{"formula": "4H-SiC(000-1) surface with each topmost C atom terminated by one H atom", "case": "etch step (*Si)3CH + HCl(g) → (*Si)3CCl + H2(g) (HCl replacing H), lateral cell size: 0.98 nm²", "xc": "transition-state theory on HSE06-D3(BJ)//r2SCAN+rVV10 with a ωB97M-V cluster correction", "remark": "r2SCAN+rVV10 missed its lab check on barriers; on the hexagonally stacked one of this polytype's two terraces", "log10 of the rate of crossing the barrier in s⁻¹ (from the gas at 1 Torr, per free site, 25 °C)": -58.9, "log10 of the rate of crossing the barrier in s⁻¹ (from the gas at 1 Torr, per free site, 250 °C)": -31.8, "log10 of the rate of crossing the barrier in s⁻¹ (from the gas at 1 Torr, per free site, 600 °C)": -17.1, "log10 of the rate constant of crossing the barrier in s⁻¹ (from the adsorbed state, 25 °C)": -53.1, "log10 of the rate constant of crossing the barrier in s⁻¹ (from the adsorbed state, 250 °C)": -24.9}
{"formula": "Ru(Me-amd)2(CO)2 adsorbed on Ru(10-15) precovered with 5.9 CH3 per nm²", "case": "1.69 nm² cell, Me-amd: N,N'-dimethylacetamidinate", "xc": "rev-vdW-DF2", "remark": "the layer rearranges into a higher form than its reference, and a lower one may exist; the search may have missed a lower arrangement of the layer", "C-C bond length within the adsorbate [Å]": 1.51, "longest Ru-C bond length within the adsorbate [Å]": 1.97, "longest C-O bond length within the adsorbate [Å]": 1.25}
{"formula": "gaseous ZnFBr", "case": "name: bromofluorozinc", "xc": "binary-encounter-Bethe (BEB) theory on Hartree-Fock orbitals with an ωB97M-V threshold", "remark": "this method missed its lab check", "peak total electron-impact ionization cross section [Å²]": 7.29}
{"formula": "reaction Rh(MeCp)(chd)* + O* → Rh(chd)* + cyclo[C(CH3)(O)CHCHCHCH]* on Rh(111) precovered with 7.6 O per nm²", "case": "1.57 nm² cell, chd: 1,3-cyclohexadiene", "xc": "harmonic transition-state theory on optB88-vdW//rev-vdW-DF2", "remark": "the same calculation in rev-vdW-DF2 missed its lab check on clean surfaces' barriers; includes a transfer of charge that depends on the cell, and is probably overstated; the layer has a lower arrangement that the search missed; the barrier may be too high, as the path starts above the reactants' lowest state; the layer rearranges into a higher form than its reference, and a lower one may exist; the search may have missed a lower arrangement of the layer; the path may rise further; only an estimate, as no saddle converged; may be too fast, as any rise to the separated fragments isn't counted", "log10 of the forward rate constant in s⁻¹ (200 °C, per site at unit coverages)": -9.1, "log10 of the forward rate constant in s⁻¹ (300 °C, per site at unit coverages)": -5.5, "log10 of the forward rate constant in s⁻¹ (400 °C, per site at unit coverages)": -3.0}
{"formula": "Co occupying Ti sites at the (131) twin plane in C54 TiSi₂", "case": "2.74 solute atoms per nm², axes named a < b < c", "xc": "LAK + Landauer transport", "remark": "the same calculation in r2SCAN missed its lab check on pure metals' clean boundaries; may not be converged", "specific resistance added to the clean boundary's [fΩ m²]": 0.21, "specific resistance [fΩ m²]": 2.12, "mean electron reflection probability [%]": 57.1, "Landauer conductance per area [×10¹⁵ S/m²]": 0.2694}
{"formula": "PtAl2", "sg": "Fm-3m", "case": "Ag on Pt's site", "xc": "optB86b-vdW on r2SCAN geometries", "remark": "not checked against measurements", "solution energy (against bulk Ag and bulk Pt) [eV]": 2.51}
{"formula": "gaseous MoCl5(py)⁺", "case": "singlet, cation of: pentachloro(pyridine)molybdenum", "xc": "ωB97X-D3(BJ)", "largest Cl-Mo-N angle [degrees]": 180}
{"formula": "Hf0.5Zr0.5O2/SiO2 on Si(001)", "case": "Si atom (bonded to 4 O at 1.60 to 1.68 Å; 3.9 Å from the defect's centre; 2.6 Å into the amorphous SiO2 from the SiO2/Hf0.5Zr0.5O2 interface nearest the channel's lower face) at interstitial H (charge +1; 2.8 Å into the amorphous SiO2 from the SiO2/Hf0.5Zr0.5O2 interface nearest the channel's lower face) in a stack", "xc": "HSE06 ΔSCF", "remark": "atoms' shifts narrowly missed their lab check; one small model of the interface; the frozen core made Si's shifts 12% too large in test molecules; includes this model's interface dipole", "core-level Si 2p binding-energy shift (relative to the mean line inside the Si without the defect) [eV]": 4.90}
{"formula": "β-Si₃N₄", "case": "Ge_Si-C_Si, charge +1, spin 1/2, about C1 symmetry, nucleus: N with 2 Si at 1.72 to 1.73 Å, with the most spin", "xc": "DD-PBE0 on HSE06 geometries", "isotropic ¹⁴N hyperfine coupling a [MHz]": 24.2, "axial ¹⁴N hyperfine coupling b (A∥ = a + 2b) [MHz]": 37.3, "quadrupole coupling eQVzz/h of ¹⁴N [MHz]": 5.08, "net spin on the atom (in its Voronoi cell) [electrons]": 0.782}
{"formula": "the gas-phase protolysis Rh(CH2CHCH2)(CO)2 + CH3CH2OH → Rh(CH3CH2O)(CO)2 + CH3CHCH2", "xc": "ωB97M-V//ωB97X-D3(BJ)", "remark": "this method missed its lab check on transition metals' reaction enthalpies", "reaction enthalpy at 298 K [kJ/mol]": 80.5, "Gibbs energy of reaction at 100 °C and 1 bar [kJ/mol]": 76.2, "Gibbs energy of reaction at 200 °C and 1 bar [kJ/mol]": 75.2, "Gibbs energy of reaction at 300 °C and 1 bar [kJ/mol]": 74.3, "Gibbs energy of reaction at 400 °C and 1 bar [kJ/mol]": 73.4}
{"formula": "AlClI₃ adsorbed on Al/Cu-terminated θ-CuAl₂(101)", "xc": "optB88-vdW//rev-vdW-DF2", "remark": "the same calculation in rev-vdW-DF2 missed its lab check; some starts fell apart, so it may be short-lived", "formation energy (against Al(s), HCl(g), HI(g) and H2(g)) [eV]": -5.94}
{"formula": "gas-phase reaction SiH₂Cl₂ + Si(CH₃)₃(N(CH₃)₂) → SiHCl₂N(CH₃)₂ + SiH(CH₃)₃", "xc": "ωB97X-D3(BJ)", "Si-H distance (reacting bond in the first reactant) [Å]": 1.47, "Si-H Mayer bond order (reacting bond in the first reactant)": 0.94, "Hirshfeld charge on the Si in the first reactant [e]": 0.35, "Si-N distance (reacting bond in the second reactant) [Å]": 1.74, "Si-N Mayer bond order (reacting bond in the second reactant)": 1.07, "Hirshfeld charge on the Si in the second reactant [e]": 0.41}
{"formula": "perovskite BaZrO3 with 1 Al for Zr and 1 Ta for Zr in 8 formula units", "case": "lowest arrangement found, stress-free, space group Pm-3m, pseudocubic axes a ≤ b ≤ c", "xc": "GGA-PBEsol", "remark": "the same calculation in PBEsol on the r2SCAN+rVV10 structure missed its lab check; its symmetry isn't settled", "optical permittivity along a": 4.93, "optical permittivity along b": 4.93, "optical permittivity along c": 4.93}
{"formula": "short-circuited IrO₂(100)/Hf₀.₅Zr₀.₅O₂(001)/IrO₂(100) capacitor with O-terminated electrodes and monoclinic P21/c Hf₀.₅Zr₀.₅O₂", "case": "8 cation planes thick, ordered alloy, clamped to the polar phase's lattice, twofold axis a along the polar phase's long axis, rutile IrO2 strained to fit the film, abrupt single-domain model", "xc": "RPBE on r2SCAN+rVV10 geometries", "remark": "not checked against measurements; the reference film became distorted at an interface", "energy relative to the same capacitor with a polar film [meV per formula unit]": -30, "part of the energy relative to the polar capacitor that comes from the two interfaces and the field [J/m²]": 0.42}
{"formula": "clean CoSi₂(111) with the surface stacking sequence Si/Co/Si", "case": "Cl atom (in Cl2OW; bonded to W) of reacted WOCl4 (split into Cl2OW (on Co and Si), Cl (on Si) and Cl (on Co and Si)), at a coverage of 0.91/nm²", "xc": "PBEsol ΔSCF on r2SCAN+rVV10 geometries", "remark": "its lab check passed, but had no case like this; other products may be lower", "core-level Cl 2p3/2 binding energy (from the Fermi level, calibrated to one measured line) [eV]": 198.02}
{"formula": "aqueous conversion of [Au(C2HO4)(H2O)3]²⁺ (square planar, singlet, ligand bound by 1 carboxyl O, protonated at carboxyl O) to [Au(C2HO4)(H2O)2]²⁺ (square planar, singlet, ligand bound by 2 carboxyl O, protonated at carboxyl O)", "case": "balanced by liquid water; ligand, in any protonation state: oxalate", "xc": "r2SCAN-D4/SMD//B3LYP-D4 with no outer waters", "remark": "not checked against measurements", "standard Gibbs energy change at 25 °C [kJ/mol]": -3.4}
{"formula": "zinc-blende GaP", "case": "P_Ga defect, overall spin moment 0 μB when the defect charge is 0, 1 μB when it is -1", "xc": "DD-r2SCAN", "transition level above valence band (0/-1) [eV]": 1.94, "transition level below conduction band (0/-1) [eV]": 0.42}
{"formula": "HfSi₂ (hafnium silicide)", "sg": "Cmcm, no. 63", "case": "freestanding NW (wire axis ∥ [001], D = 0.82 nm), periodic Hf₄Si₈ cell of 12 atoms, current parallel to the wire, at 300 K", "xc": "r2SCAN meta-GGA", "remark": "not checked against measurements; magnetic here, unlike the bulk, perhaps spuriously; functionals differ widely on its moments; another spin state competes", "ballistic conductance [G₀]": 2.99, "ballistic conductance per cross-sectional area [×10¹⁵ S/m²]": 0.434, "ratio to the bulk's ballistic conductance per area": 1.04, "ratio to the bulk's conductivity (at the same constant relaxation time)": 0.643, "share of the ballistic conductance in the majority spin channel [%]": 60}
{"formula": "wurtzite AlN", "sg": "P63mc", "case": "Na on Al's site, net spin 1 μB at charge -1 and 0 μB at charge -2", "xc": "HISS", "remark": "such values missed their lab check", "vertical emission energy if radiative (electron capture at charge -1) [eV]": 3.37, "vertical photoionization energy (electron release from charge -2) [eV]": 5.17, "vertical emission energy if radiative (hole capture at charge -2) [eV]": 1.45, "vertical photoionization energy (hole release from charge -1) [eV]": 3.24}
{"formula": "amorphous oxide with a metal composition of In:Ga:Zn = 2:1:3", "case": "Zn atom (bonded to 5 O; to 4 O without the defect; 2.61 Å from the defect) at interstitial H (charge +1; as a hydroxyl; nearest metals Ga at 2.2 Å, Zn at 2.4 Å, Zn at 2.6 Å, Ga at 2.9 Å and In at 2.9 Å)", "xc": "HSE06 on r2SCAN geometries", "remark": "such values missed their lab check; a learned potential made the glass", "quadrupole coupling C_Q of ⁶⁷Zn [MHz]": -19.2}
{"formula": "zinc-blende InP", "case": "Naᵢ defect, +1 charge state, 1 × 10²⁰ defects per cm³, excluding phonon scattering by free carriers", "xc": "PBEsol (partly with r2SCAN force constants) + T-matrix and Boltzmann transport", "remark": "the same calculation in r2SCAN missed its lab check on dopants that give free carriers; the defect's scattering is probably a little low", "lattice thermal conductivity at 200 K [W/(m K)]": 42.1, "lattice thermal conductivity at 400 K [W/(m K)]": 21.6, "lattice thermal conductivity at 600 K [W/(m K)]": 13.9}
{"formula": "Ag in place of one Ti atom 3.1 Å below the Si/Ti-terminated TiSi(210) surface", "case": "axes b < c < a", "xc": "rev-vdW-DF2", "remark": "this method missed its lab check on pure metals", "substitution energy (Ag taken from solid Ag, Ti returned to solid Ti) [eV]": 2.98, "segregation energy (from the like site 5.1 Å deep, negative if this site is favored) [eV]": -0.28}
{"formula": "bare Ge(100) in the p(2×2) buckled-dimer reconstruction", "case": "C atom (bonded to 3 H and O) of intact adsorbed SiMe3(OMe), at a coverage of 0.78/nm²", "xc": "HSE06 ΔSCF on r2SCAN+rVV10 geometries", "remark": "not checked against measurements", "core-level C 1s binding-energy shift (relative to C bonded to 3 H and O in gaseous SiMe3(OMe)) [eV]": -0.62}
{"formula": "amorphous-phase ZrF₄", "case": "reaction Zr* + 4 F* + Si(CH3)3(OCH3)(g) → Zr vacancy + ZrF3(OCH3)(g) + SiF(CH3)3(g) at a top Zr atom (originally bonded to 6 F), in-plane supercell area: 1.39 nm2", "xc": "HSE06-D3(BJ)//r2SCAN+rVV10", "remark": "r2SCAN+rVV10 missed its lab check on which materials etch; one site of one small amorphous model", "overall reaction energy per atom removed [eV]": 2.55}
{"formula": "MoS₂ (monolayer)", "case": "one impact of a neutral 50 eV Ar atom, angle to normal: 75°, impact parameters: 1.18 Å and 0.63 Å (two top-layer S atoms), slab temperature: 0 K, time: at max. force on projectile", "xc": "r2SCAN molecular dynamics", "remark": "one trajectory, not a mean", "force on the projectile [eV/Å]": 14.7, "distance from the projectile to the nearest S atom [Å]": 1.88, "depth of the projectile (below the host's highest atom, negative above it) [Å]": -1.71, "kinetic energy of the projectile [eV]": 42.85}
{"formula": "aqueous [Ru(C2O4)2(OH)(H2O)]²⁻", "case": "octahedral, doublet, ligand bound by 4 carboxyl O; ligand, in any protonation state: oxalate", "xc": "B3LYP-D4/C-PCM with no outer waters", "shortest bond length from Ru to the ligand's carboxyl O [Å]": 2.039, "longest bond length from Ru to the ligand's carboxyl O [Å]": 2.087, "bond length from Ru to hydroxide [Å]": 1.950, "bond length from Ru to water [Å]": 2.148}
{"formula": "AlH(CH₃)₂(ad) → Al(CH₃)₂(ad) + H(ad) on Al/Rh-terminated RhAl(110) precovered with CH₃ at 7.9 × 10¹⁴ cm⁻²", "case": "periodic surface cell of 1.01 square nanometres", "xc": "rev-vdW-DF2", "remark": "the surface itself rearranges; the layer rearranges into a higher form than its reference, and a lower one may exist", "Al-H distance in the transition state (breaking bond) [Å]": 2.61, "magnitude of the transition state's imaginary frequency (rigid slab) [cm-1]": 478, "net Bader charge on the adsorbate in the transition state [e]": 0.35, "zero-point correction to the forward barrier [eV]": 0.02}
{"formula": "β-Ga₂O₃", "case": "Mg_Ga-Al_Ga, charge +1, spin 1, on the Ga site with 6 O at a mean 2.00 Å and the Ga site with 6 O at a mean 2.00 Å, about C1 symmetry, nucleus: Mg with 6 O at 1.96 to 2.16 Å, part of the defect, 2.14 Å from the atom with the most spin", "xc": "r2SCAN on HSE06 geometries", "quadrupole coupling eQVzz/h of ²⁵Mg [MHz]": -9.47, "net spin on the atom (in its Voronoi cell) [electrons]": -0.008}
{"formula": "polar orthorhombic (Pca21) Hf0.5Zr0.5O2 with Ba on 6.25% of the cation sites and compensating vacancies on 3.12% of the O sites", "case": "clamped to the polar phase's (111) plane at +2% biaxial strain, in its own lowest orientation, one quasi-random Hf15Zr15Ba2O62 cell", "xc": "r2SCAN+rVV10", "remark": "the best-oriented polar phase is strongly distorted", "mean Bader charge of Ba [e]": 1.54, "mean Bader charge of Hf [e]": 2.72, "mean Bader charge of Zr [e]": 2.68, "mean Bader charge of O [e]": -1.36}
{"formula": "amorphous indium-zinc oxide (1:1 In:Zn)", "case": "O atom (bonded to 1 In and 3 Zn at 1.92 to 2.08 Å), defect-free quenched configuration #5", "xc": "LAK on r2SCAN geometries", "remark": "such values missed their lab check; a learned potential made the glass", "quadrupole coupling C_Q of ¹⁷O [MHz]": 3.23}
{"formula": "zircon-type HfSiO₄", "case": "Co_Hf defect, charge -1, spin 2, about C2v symmetry, nucleus: O with 1 Si at 1.63 Å, 1 Co at 2.03 Å and 1 Hf at 2.23 Å, 2.03 Å from the atom with the most spin, mean of 2 alike", "xc": "r2SCAN on HSE06 geometries", "remark": "the sign means little, as η is near 1", "quadrupole coupling eQVzz/h of ¹⁷O [MHz]": 2.72}
{"formula": "H/InN(0001), with the reaction site excluded from the H coverage", "case": "reaction NH2* + H* → NH3(g) (recombinative desorption) at two neighbouring top atoms (In-NH2 and In-H), 3/4 ML H, 1.30 nm² supercell", "xc": "r2SCAN+rVV10", "remark": "this method missed its lab check on barriers; the surface rearranged as it relaxed", "activation barrier [eV]": 1.32}